DFT results

formula, space group, functional, electron occupation of the 5d subshell per lanthanum atom, electron occupation of the 4f subshell per lanthanum atom, mean energy of the filled lanthanum 4f states measured from the Fermi level [eV], electron occupation of the 3d subshell per nickel atom, mean energy of the filled nickel 3d states measured from the Fermi level [eV], electron occupation of the 4d subshell per rhodium atom
LaNiRhP2, "P4/nmm, no. 129", r2SCAN, 2.3, 0.2, -2.49, 8.8, -2.79, 8.3